Computed values

Task: estimate the DFT (PBEsol) result for Co4Ir3 in #160.
Answer: elastic constant C13 138.6 GPa, elastic constant C33 514.3 GPa, elastic constant C44 133.4 GPa, maximum local spin moment 1.774 Bohr magnetons, νH 0.260 and longitudinal sound speed in the polycrystalline material 5.663 km s⁻¹

Q: What does DFT (r2SCAN) give for Al2Ga2P3Sb in #160?
A: The elastic constant C13 is 36.73 GPa, the elastic constant C33 is 161.9 GPa, the elastic constant C44 is 40.47 GPa, the νH is 0.245, the theoretical Vickers hardness (Hv, empirical model) is 7.052 GPa and the longitudinal sound speed in the polycrystalline material is 6.054 km s⁻¹.

Task: estimate the hybrid DFT (HSE06) result for tetragonal RhTi.
Answer: elastic constant C13 170.9 GPa, elastic constant C33 302.5 GPa, elastic constant C44 36.82 GPa, νH 0.385, longitudinal sound speed in the polycrystalline material 5.774 km s⁻¹ and aggregate shear-wave velocity VS 2.500 km s⁻¹

Task: estimate the DFT (LDA) result for AsLaO3 in #160 (remark: doubtful: it relaxed to a cell whose proportions differ from the given one's by over 8%).
Answer: elastic constant C13 40.42 GPa, elastic constant C33 23.40 GPa, elastic constant C44 13.43 GPa, νH 0.383, longitudinal sound speed in the polycrystalline material 3.731 km s⁻¹ and aggregate shear-wave velocity VS 1.627 km s⁻¹

Task: estimate the DFT (r2SCAN) result for CaSe2Y in #166.
Answer: elastic constant C13 46.58 GPa, elastic constant C33 106.3 GPa, elastic constant C44 56.55 GPa, νH 0.238, longitudinal sound speed in the polycrystalline material 5.062 km s⁻¹ and aggregate shear-wave velocity VS 2.970 km s⁻¹

Task: estimate the DFT (PBEsol) result for HgMg2Se4Zn in #160.
Answer: elastic constant C13 36.26 GPa, elastic constant C33 88.27 GPa, elastic constant C44 13.80 GPa, νH 0.356, longitudinal sound speed in the polycrystalline material 3.817 km s⁻¹ and aggregate shear-wave velocity VS 1.805 km s⁻¹

Task: estimate the DFT (PBEsol) result for AlO6ScY2 in #148.
Answer: elastic constant C13 60.50 GPa, elastic constant C33 243.4 GPa, elastic constant C44 61.14 GPa, νH 0.281, longitudinal sound speed in the polycrystalline material 7.161 km s⁻¹ and aggregate shear-wave velocity VS 3.955 km s⁻¹

Task: estimate the DFT (PBEsol) result for CaF2I2Rb2 in #139.
Answer: elastic constant C13 5.73 GPa, elastic constant C33 26.31 GPa, elastic constant C44 8.04 GPa, νH 0.236, longitudinal sound speed in the polycrystalline material 2.994 km s⁻¹ and aggregate shear-wave velocity VS 1.760 km s⁻¹

Q: What does GFN1-xTB (tight binding) give for W3S5Se in P3m1 (remark: doubtful: it relaxed to a cell whose proportions differ from the given one's by over 8%)?
A: The elastic constant C13 is 15.07 GPa, the elastic constant C33 is 76.68 GPa, the elastic constant C44 is 15.82 GPa and the νH is 0.233.

Task: estimate the DFT (r2SCAN) result for CoFe7 in #139.
Answer: elastic constant C13 158.8 GPa, elastic constant C33 235.1 GPa, elastic constant C44 105.9 GPa, maximum local spin moment 2.812 Bohr magnetons, νH 0.321 and longitudinal sound speed in the polycrystalline material 5.924 km s⁻¹

Q: What does DFT (LDA) give for PbHgS2 in P4/mmm?
A: The elastic constant C13 is 40.76 GPa, the elastic constant C33 is 141.1 GPa, the elastic constant C44 is 18.74 GPa, the νH is 0.328, the longitudinal sound speed in the polycrystalline material is 3.535 km s⁻¹ and the aggregate shear-wave velocity VS is 1.787 km s⁻¹.

Task: estimate the rev-vdW-DF2 result for InSe3Y in #160.
Answer: elastic constant C13 17.95 GPa, elastic constant C33 48.57 GPa, elastic constant C44 13.08 GPa and νH 0.283

Task: estimate the DFT (PBEsol) result for Al5Pt4Mn in P4/mmm.
Answer: elastic constant C13 174.7 GPa, elastic constant C33 201.1 GPa, elastic constant C44 85.62 GPa, maximum local spin moment 2.069 Bohr magnetons and νH 0.415

Task: estimate the DFT (r2SCAN) result for Lu6O12Te in #148 (keeping the Bi6TeO12 lattice).
Answer: elastic constant C13 47.27 GPa, elastic constant C33 189.4 GPa, elastic constant C44 68.03 GPa, νH 0.198, longitudinal sound speed in the polycrystalline material 4.027 km s⁻¹ and aggregate shear-wave velocity VS 2.472 km s⁻¹

Q: What does DFT (PBEsol) give for HgLi2Se4Si in #121?
A: The elastic constant C13 is 28.54 GPa, the elastic constant C33 is 43.89 GPa, the elastic constant C44 is 13.86 GPa, the νH is 0.333, the longitudinal sound speed in the polycrystalline material is 3.380 km s⁻¹ and the aggregate shear-wave velocity VS is 1.692 km s⁻¹.

Task: estimate the DFT (r2SCAN) result for As3B6PSb2 in #156.
Answer: elastic constant C13 37.39 GPa, elastic constant C33 324.4 GPa, elastic constant C44 107.1 GPa, νH 0.150, theoretical Vickers hardness (Hv, empirical model) 17.77 GPa and longitudinal sound speed in the polycrystalline material 7.369 km s⁻¹